First-principles data

When the band of the bend of OH bonded to Si (the higher in wavenumber of 2 such; one mode per cell) at the reacting site before the step Ta-O-H* + HfCl4 → Ta-O-HfCl3* + HCl (earlier: TaCl5 binds at O-H and loses Cl as HCl, then H2O replaces the grafted group's Cl with OH, releasing HCl (four times)) on OH-terminated α-cristobalite SiO2(101) with 4.9 single Si-OH groups per nm² (1.6 nm² cell) is calculated with r²SCAN+rVV10 (remark: not checked against measurements), the infrared band strength per cell for out-of-plane polarisation is 40 km/mol.
We ran PBEsol on rescaled r²SCAN geometries (VASP) on the S_Si substitutional defect at a (0001) double Shockley SF (DSSF) with (6,2) stacking in SiC (silicon carbide) [P63mc, #186] (4H polytype, Zhdanov numbers counted towards the Si face, charge 0) (remark: not checked against measurements; a lower structure may be missing) and found that its segregation energy at the site closest to the fault plane (relative to the bulk cubic site, negative if bound) is -0.158 eV and its segregation energy (on the site near the fault that is lowest in r2SCAN, but not in this method, negative if bound, from the bulk's cubic site) is -0.156 eV.